DFT results

- AgAlCr4Se8 [F-43m, cubic]: r2SCAN electron DOS mass mde 0.46 mₑ, conduction-band effective DOS at room temperature 7.8e+18 cm⁻³, energy separation to the next conduction band of the same spin 0.03 eV, ΔE from CBM to opposite-spin CBM 0.03 eV, hole effective mass mh* 1.7 mₑ, mh* (DOS) 3.1 mₑ
- ScV2Al20 [Fd-3m, cubic]: r2SCAN unscreened Drude plasma frequency ħω_p 2.70 eV, lowest bulk plasmon energy 16.65 eV, −ε′/ε″ (633 nm) 0.28, solar absorptance at zero transmittance 30 %, visible transmittance T_vis at a film thickness of 10 nm 14 %, absorptive part ε2 of the interband dielectric function averaged from 800 to 2500 nm 88
- ScNiZn2 [Cmcm, orthorhombic]: r2SCAN single-crystal elastic constant C11 133 GPa, single-crystal elastic constant C12 91.2 GPa, single-crystal elastic constant C13 114 GPa, single-crystal elastic constant C22 155 GPa, single-crystal elastic constant C23 75.8 GPa, single-crystal elastic constant C33 132 GPa
- C12H15N3S [P-1, triclinic]: r2SCAN+rVV10 S-site Vzz 21.4 ×10²¹ V/m², ηQ(S) 0.60, S quadrupolar coupling magnitude 36.0 MHz, highest nuclear quadrupole resonance frequency of sulfur 19.0 MHz
- Sr10FeRu4O20 [I4/m, tetragonal]: r2SCAN+U single-crystal elastic constant C11 246 GPa, single-crystal elastic constant C12 91.1 GPa, single-crystal elastic constant C13 86.1 GPa, single-crystal elastic constant C33 242 GPa, single-crystal elastic constant C44 64.7 GPa, single-crystal elastic constant C66 90.0 GPa
- NiTeO4 [Imma]: r2SCAN+U avg. Bader charge (Ni) 1.33 e, avg. Bader charge (Te) 3.28 e, avg. Bader charge (O) -1.15 e
- Na2Pd(SeO4)2 [P-1, triclinic]: r2SCAN bulk modulus B 31 GPa
- Sc3Co2Ga [P4/mmm, tetragonal]: r2SCAN single-crystal elastic constant C11 170 GPa, single-crystal elastic constant C12 57.1 GPa, single-crystal elastic constant C13 59.5 GPa, single-crystal elastic constant C33 164 GPa, single-crystal elastic constant C44 72.5 GPa, single-crystal elastic constant C66 76.7 GPa
- CaFeV(P2O7)2 [P1, triclinic]: r2SCAN+U mean Ca Bader volume 12.9 Å3, mean Fe Bader volume 7.6 Å3, mean V Bader volume 7.9 Å3, mean P Bader volume 2.8 Å3, mean O Bader volume 15.5 Å3
- BaLaAl [Cmcm, orthorhombic]: r2SCAN g(EF) 0.81 per eV per atom
- TaNb5C6 [C2/m]: r2SCAN single-crystal elastic constant C11 593 GPa, single-crystal elastic constant C12 162 GPa, single-crystal elastic constant C13 194 GPa, single-crystal elastic constant C22 594 GPa, single-crystal elastic constant C23 193 GPa, single-crystal elastic constant C33 561 GPa
- YIr2GeSi [P4/nmm, tetragonal]: r2SCAN nearest-neighbour bond length d(Ir–Si) 2.33 angstrom, nearest-neighbour bond length d(Ir–Ge) 2.48 angstrom, nearest-neighbour bond length d(Y–Ir) 3.13 angstrom